Computed values

Ti₈AsP₃Sb₄ (I4/mmm) by r²SCAN -> computed energy gap 0.00 eV
Hf3SnO2 (C2/m) by HSE06 -> computed energy gap 0.00 eV
Ca₅B₃O₉F (Cm) by LAK -> computed energy gap 4.83 eV
CuGe₄Se₃Te₂ (I4mm), at 1 GPa by r²SCAN -> computed energy gap 0.00 eV
Hf₅Hg₄Al (P4/mmm), on the lattice of Hf5Zn4Al by HSE06 -> computed energy gap 0.00 eV
VCuAl (P4/nmm), -1.5% biaxial strain in the (100) plane by HSE06 -> computed energy gap 0.00 eV
BaLaGe₂ (Cmcm) by HSE06 -> computed energy gap 0.00 eV
B₆P₅As (Cm), +2.25% shear strain between [001] and [010] by M08-HX -> computed energy gap 3.79 eV